Calculated properties

DFT (r2SCAN) gives Co diffusion by exchange with a vacancy in RuAl (ruthenium monoaluminide) (space group Pm-3m, cubic) (replacing ruthenium, with a ruthenium-site vacancy as its partner) a Bader charge on Co at the saddle point of -1.11 e, a μ(Co) at the transition state of 0.94 μ_B, a saddle-point relaxation volume of -0.6 Å3, a shortest Co-Al interatomic distance at the saddle point of 2.55 Å and a shortest Co-Ru interatomic distance at the saddle point of 2.87 Å.

LAK with a full core hole on r²SCAN geometries predicts that an O atom (of a hydroxyl; neighbours Ga at 2.03 Å (which has 5 O), Ga at 2.05 Å (5 O), Zn at 2.22 Å (5 O); H at 0.981 Å; 0.98 Å from the defect) at interstitial H (charge +1; as a hydroxyl; nearest metals Ga at 2.4 Å, Ga at 2.4 Å, Zn at 2.4 Å, Ga at 2.7 Å and Zn at 2.9 Å) in amorphous InGaZnO_x (In/Ga/Zn molar ratio 1/2/1) (smeared by 1 eV, energy axis anchored to the peak position measured for ZnO) (remark: such values missed their lab check; a learned potential made the glass) has an O K-edge absorption threshold (taken at a cross-section of 0.25 Mb) of 533.70 eV, a centroid energy of the O K-edge absorption spectrum between 528 and 548 eV of 539.65 eV, a location of the 1st of 3 maxima in the O K-edge absorption cross-section of 536.7 eV, an O K-edge XAS peak position (peak 2 of 3) of 539.2 eV and an E_peak (O K-edge absorption, peak 3 of 3) of 541.5 eV.

ωB97M-V/SMD//B3LYP-D4 gives the first transition state in the aqueous cleavage of the Hf-O bond of Hf(OH)3-OTi(OH)3 (a cluster model of doped or mixed HfO2) by HF2⁻ (3 further explicit waters, etchant at 1 mol/L, a path on which the metal first binds the new group; at this point: Hf-F forms) (remark: the vibrations don't confirm a saddle) a WBI(Hf–O_leaving) of 0.77, an IAO partial charge of the central Hf of 1.79 e, a charge of the departing O atom in the intrinsic atomic orbital basis of -0.80 e and a Wiberg bond index of the forming Hf–F bond of 0.07.

ωB97M-V//ωB97X-D3(BJ) predicts that the dissociation of gas-phase SnBr2⁺ into SnBr⁺ and Br (remark: not checked against measurements) has a 0 K dissociation energy of 0.86 eV.

HSE06 on r²SCAN geometries gives a Ga atom (bonded to 4 O; to 5 O without the defect; 2.26 Å from the defect) at an O vacancy (charge 0; the missing O was bonded to 4 Ga; nearest metals Ga at 1.8 Å, Ga at 2.1 Å, Ga at 2.3 Å, Ga at 2.3 Å and Ga at 3.2 Å) in indium gallium oxide (amorphous, 1 In per 2 Ga) (remark: such values missed their lab check; a learned potential made the glass) a C_Q(⁷¹Ga) of 18.6 MHz.

DFT (r2SCAN) predicts that an H atom (of a hydroxyl; nearest O at 0.980 and 1.80 Å; its O has In at 2.09 Å (which has 5 O), In at 2.17 Å (6 O)) at interstitial H (charge +1; as a hydroxyl; nearest metals Zn at 2.3 Å, In at 2.6 Å, In at 2.8 Å, In at 2.9 Å and Zn at 3.2 Å) in amorphous In-Zn oxide (In:Zn = 1:2) (remark: such values missed their lab check, which had only other elements; a learned potential made the glass) has a ²H C_Q of 0.243 MHz and a quadrupolar asymmetry parameter ηQ of 0.10.

r²SCAN-D4//PBE0-D3(BJ) predicts that the gas-phase reaction Zr(vinyl)Cl3 → ZrHCl3 + C2H2 (remark: not checked against measurements; the saddle lies below the separated products) has an enthalpy of activation at 298 K (one step) of 176.3 kJ/mol.

r²SCAN+rVV10 predicts that tetrakis(tert-butoxo)hafnium adsorbed on a full inhibitor layer of 3-hexyne (bound by hexyne → C6H9* + ½ H2; 2.7 per nm²), less one molecule per cell, on bare Cu(111) slab (1.48 nm² supercell) (remark: not checked against measurements) has an energy of molecular adsorption, with negative values meaning bound of -1.05 eV.